{"compound": "oxygen interstitial near the heterointerface of an amorphous Al2O3 film on amorphous InGaZn4O7", "system": "within amorphous Al2O3, 0.1 Å off interface 1, attached to 2 O in charge state q = +2, to 2 Al and 3 Zn in charge state q = -2", "method": "DFT-HSE06", "remark": "one site in one model", "net spin moment (charge state +2) [μB]": 0.00, "length of the O atom's shortest bond, to O (charge state +2) [Å]": 1.406, "intrinsic atomic orbital (IAO) charge of the O atom (charge state +2) [e]": -0.04}
{"compound": "interstitial H near the interface between nitrided SiO2 and the polar faces of 4H-SiC", "system": "in amorphous SiO2, 0.2 Å from interface 2 (nitrided SiO2 on C-face 4H-SiC(000-1)), bonded to 1 N for q = +1 and 1 C for q = -1", "method": "DFT-HSE06", "remark": "one site in one model; its rebonding leaves an atom further out short of a bond", "net spin moment (charge state -1) [μB]": 0.00, "length of the H atom's shortest bond, to C (charge state -1) [Å]": 1.092, "intrinsic atomic orbital (IAO) charge of the H atom (charge state -1) [e]": 0.20}
{"compound": "nitrogen vacancy with an added sulfur atom near the interface of Si3N4 deposited on the polar faces of GaN", "system": "interface 1 (Si3N4 on Ga-polar GaN(0001)), 1.4 Å into the GaN", "method": "DFT-HSE06", "remark": "one site in one model", "net spin moment (charge state -1) [μB]": 0.00, "length of the S atom's shortest bond, to Ga (charge state -1) [Å]": 2.191, "intrinsic atomic orbital (IAO) charge of the S atom (charge state -1) [e]": -0.14}
{"compound": "H-decorated O vacancy near the interface of amorphous ZrO2 on amorphous Al2O3", "system": "0.1 angstroms inside the Al2O3 (amorphous) from interface 1", "method": "DFT-HSE06", "remark": "one site in one model", "net spin moment (charge state -1) [μB]": 0.00, "length of the H atom's shortest bond, to Al (charge state -1) [Å]": 1.861, "intrinsic atomic orbital (IAO) charge of the H atom (charge state -1) [e]": -0.24}
{"compound": "Ga_Si near the Si3N4/Al0.25Ga0.75N heterointerface on the polar faces", "system": "d = 4.0 Å into a-Si3N4 from the metal-polar (0001) Al0.25Ga0.75N interface (#1), 4 N nearest neighbours", "method": "DFT-HSE06", "remark": "one site in one model", "net spin moment (charge state -1) [μB]": 0.00, "length of the Ga atom's shortest bond, to N (charge state -1) [Å]": 1.831, "intrinsic atomic orbital (IAO) charge of the Ga atom (charge state -1) [e]": 0.88}
{"compound": "Se-decorated O vacancy near the interface of amorphous Al2O3 on amorphous InGaZnO4", "system": "0.2 angstroms inside the InGaZnO4 (amorphous) from interface 1", "method": "DFT-HSE06", "remark": "one site in one model; its depth differs with its charge", "net spin moment (charge state +2) [μB]": 0.00, "length of the Se atom's shortest bond, to O (charge state +2) [Å]": 1.828, "intrinsic atomic orbital (IAO) charge of the Se atom (charge state +2) [e]": 0.08}
{"compound": "H-decorated O vacancy near the interface of amorphous HfO2 on amorphous SiO2", "system": "5.5 angstroms inside the HfO2 (amorphous) from interface 1", "method": "DFT-HSE06", "remark": "one site in one model; the passivant doesn't stay bonded at the defect", "net spin moment (charge state +2) [μB]": 1, "length of the H atom's shortest bond, to O (charge state +2) [Å]": 0.965, "intrinsic atomic orbital (IAO) charge of the H atom (charge state +2) [e]": 0.39, "largest Hirshfeld spin of one atom, on Hf (charge state +2) [μB]": 0.33}